Calculated properties

## amorphous GaZnO_x (Ga/Zn = 5/1), O atom (bonded to 2 Ga and 1 Zn; 2.98 Å from the defect) at interstitial H (charge -1; as a hydroxyl; nearest metals Ga at 2.3 Å, Ga at 2.3 Å, Zn at 3.0 Å, Ga at 3.0 Å and Ga at 3.1 Å)
r2SCAN results
remark: such values missed their lab check; a learned potential made the glass; the structure isn't a minimum in HSE06; metals trap two of the electrons
¹⁷O C_Q: 5.88 MHz
EFG asymmetry parameter η: 0.21

## amorphous InGaO_x (In/Ga = 1/2), O atom (of a hydroxyl; neighbours In at 2.22 Å (which has 6 O), In at 2.24 Å (7 O), In at 2.35 Å (6 O); H at 0.984 Å; 0.98 Å from the defect) at interstitial H (charge +1; as a hydroxyl; nearest metals Ga at 2.4 Å, In at 2.6 Å, In at 2.7 Å, In at 2.9 Å and Ga at 3.1 Å)
HSE06 on r2SCAN geometries results
remark: such values missed their lab check; a learned potential made the glass
¹⁷O C_Q: -5.33 MHz
EFG asymmetry parameter η: 0.61

## amorphous GaZnO_x (Ga/Zn = 1/1), O atom (bonded to 1 Ga and 3 Zn; 2.85 Å from the defect) at an O vacancy with one H 3.9 Å away (charge -1; as H on metal; the missing O was bonded to 3 Ga; the metals nearest to the vacant site are Ga at 1.3 Å, Ga at 1.5 Å, Zn at 1.8 Å, Zn at 3.2 Å and Zn at 3.3 Å)
r2SCAN results
remark: such values missed their lab check; a learned potential made the glass; metals trap two of the electrons
¹⁷O C_Q: 2.92 MHz
EFG asymmetry parameter η: 0.42

## amorphous In-Ga-Zn oxide (In:Ga:Zn = 1:2:1), O atom (bonded to 1 In, 1 Ga and 2 Zn; 3.52 Å from the defect) at an O vacancy (charge 0; the missing O was bonded to 2 Ga and 2 Zn; nearest metals Ga at 1.3 Å, Zn at 1.8 Å, Zn at 2.0 Å, Ga at 2.4 Å and Ga at 3.2 Å)
LAK on r2SCAN geometries results
remark: such values missed their lab check; a learned potential made the glass; includes a lasting rearrangement of the glass
¹⁷O C_Q: 1.97 MHz

## amorphous In-Ga-Zn oxide (In:Ga:Zn = 2:1:1), O atom (bonded to 2 In and 1 Zn; 3.66 Å from the defect) at interstitial H (charge -1; as a hydroxyl; nearest metals Zn at 2.6 Å, Ga at 2.7 Å, In at 2.7 Å, In at 2.7 Å and Zn at 3.1 Å)
LAK on r2SCAN geometries results
remark: such values missed their lab check; a learned potential made the glass; it may ionize in a larger cell; metals trap two of the electrons, and in HSE06 such forms are almost never as stable as charge +1
¹⁷O C_Q: 5.60 MHz

## amorphous InZnO_x (In/Zn = 2/1), O atom (bonded to 3 In and 1 Zn; 2.70 Å from the defect) at interstitial H (charge -1; as H on metal; nearest metals Zn at 1.7 Å, In at 1.9 Å, In at 2.7 Å, In at 3.1 Å and In at 3.2 Å)
r2SCAN results
remark: such values missed their lab check; a learned potential made the glass; usually not the lowest form at this charge
¹⁷O C_Q: 3.68 MHz
EFG asymmetry parameter η: 0.62

## amorphous InGaO_x (In/Ga = 3/1), O atom (bonded to 1 In and 2 Ga at 1.83 to 2.49 Å), quenched sample no. 7, free of defects
r2SCAN results
remark: such values missed their lab check; a learned potential made the glass
¹⁷O C_Q: 5.54 MHz
EFG asymmetry parameter η: 0.78

## amorphous In-Ga oxide (In:Ga = 1:5), O atom (bonded to 3 Ga at 1.84 to 1.95 Å) (the lower in coupling of 2 such), defect-free, quenched sample 7
HSE06 on r2SCAN geometries results
remark: such values missed their lab check; a learned potential made the glass
¹⁷O C_Q: 5.26 MHz

## amorphous InZnO_x (In/Zn = 1/5), O atom (bonded to 4 Zn; 2.57 Å from the defect) at interstitial H (charge -1; as H on metal; nearest metals Zn at 1.6 Å, Zn at 1.7 Å, Zn at 2.9 Å, Zn at 3.2 Å and Zn at 3.2 Å)
r2SCAN results
remark: such values missed their lab check; a learned potential made the glass; usually not the lowest form at this charge; includes a lasting rearrangement of the glass
¹⁷O C_Q: 2.21 MHz
EFG asymmetry parameter η: 0.33

## a-InGaZnO (In:Ga:Zn = 2:3:1), O atom (bonded to 3 In and 1 Ga at 1.98 to 2.29 Å), quenched sample no. 4, free of defects
HSE06 on r2SCAN geometries results
remark: such values missed their lab check; a learned potential made the glass
¹⁷O C_Q: -0.83 MHz

## amorphous InZnO_x (In/Zn = 1/2), O atom (bonded to 2 In and 2 Zn; 3.50 Å from the defect) at an O vacancy (charge 0; the missing O was bonded to 3 In and 2 Zn; nearest metals Zn at 1.6 Å, In at 1.9 Å, In at 2.4 Å, Zn at 2.4 Å and In at 2.7 Å)
HSE06 on r2SCAN geometries results
remark: such values missed their lab check; a learned potential made the glass; includes a lasting rearrangement of the glass
¹⁷O C_Q: -1.17 MHz

## amorphous In-Ga-Zn oxide (In:Ga:Zn = 3:2:1), O atom (bonded to 1 In, 2 Ga and 1 Zn at 1.89 to 2.13 Å), defect-free, quenched sample 8
r2SCAN results
remark: such values missed their lab check; a learned potential made the glass
¹⁷O C_Q: -2.71 MHz
EFG asymmetry parameter η: 0.71

## amorphous In-Ga-Zn oxide (In:Ga:Zn = 2:1:3), O atom (bonded to 2 In and 1 Ga; 3.80 Å from the defect) at interstitial H (charge -1; as a hydroxyl; nearest metals Zn at 2.4 Å, Ga at 2.5 Å, Ga at 2.5 Å, Ga at 2.6 Å and Zn at 3.3 Å)
HSE06 on r2SCAN geometries results
remark: such values missed their lab check; a learned potential made the glass; metals trap two of the electrons, and in HSE06 such forms are almost never as stable as charge +1; includes a lasting rearrangement of the glass
¹⁷O C_Q: 5.29 MHz

## amorphous GaZnO_x (Ga/Zn = 2/1), O atom (bonded to 2 Ga and 1 Zn; 2.68 Å from the defect) at an O vacancy holding one H (charge -1; as H on metal; the missing O was bonded to 3 Ga; nearest metals Ga at 1.5 Å, Ga at 2.0 Å, Zn at 2.7 Å, Ga at 2.8 Å and Zn at 3.4 Å)
LAK on r2SCAN geometries results
remark: such values missed their lab check; a learned potential made the glass; metals trap two of the electrons
¹⁷O C_Q: 4.71 MHz

## amorphous InGaO_x (In/Ga = 2/1), O atom (bonded to 3 In and 1 Ga; 2.43 Å from the defect) at an O vacancy holding one H (charge -1; as H on metal; the missing O was bonded to 2 In and 1 Ga; nearest metals Ga at 1.5 Å, In at 2.0 Å, In at 2.6 Å, In at 3.2 Å and Ga at 3.2 Å)
HSE06 on r2SCAN geometries results
remark: such values missed their lab check; a learned potential made the glass; it may ionize in a larger cell; metals trap two of the electrons, and in HSE06 such forms are almost never as stable as charge +1
¹⁷O C_Q: 2.38 MHz

## amorphous Ga-Zn oxide (Ga:Zn = 1:5), O atom (bonded to 2 Ga and 1 Zn; 3.59 Å from the defect) at interstitial H (charge +1; as a hydroxyl; nearest metals Ga at 2.4 Å, Zn at 2.4 Å, Zn at 2.5 Å, Ga at 2.6 Å and Zn at 2.7 Å)
HSE06 on r2SCAN geometries results
remark: such values missed their lab check; a learned potential made the glass
¹⁷O C_Q: 5.35 MHz